Calculated properties

compound; case; method; O-H distance in the transition state (breaking bond) [Å]; magnitude of the transition state's imaginary frequency (rigid slab) [cm-1]; net Bader charge on the adsorbate in the transition state [e]; zero-point correction to the forward barrier [eV]
the reaction HCOOH* → HCOO* + H* on Ir(111) precovered with 2.9 PF3 per nm²; 1.03 nm² cell; rev-vdW-DF2; 1.53; 316; -0.31; -0.16
the reaction CH3OH* → CH3O* + H* on Ru(0001) precovered with 2.9 CH2CHCH2 per nm²; 1.02 nm² cell; rev-vdW-DF2; 1.39; 1098; -0.40; -0.20